compound & space group & case & theory & result \\
\hline
MoSi2-type Au2Al & I4/mmm & Mo substituting for Al, 1 in 9 & DFT (r2SCAN) & density of electronic states g(E) within roughly 0.4 eV on either side of the Fermi level 0.242 states/eV per atom; spin polarization near the Fermi level 5.89 %; highest spin magnetic moment among all atomic sites 1.246 Bohr magnetons \\
palladium silver fluoride (PdAgF4) & C2/c & F-site O (2-fold site), 1-in-16 replacement & DFT (r2SCAN) & density of electronic states g(E) within roughly 0.4 eV on either side of the Fermi level 0.398 states/eV per atom \\